Calculations on gaseous LaH2(OH)⁺ (doublet, rearranged, cation of: dihydrido(hydroxo)lanthanum) with ωB97X-D3(BJ) yield a shortest La–H distance of 2.554 Å and a r(La-O) of 2.071 Å.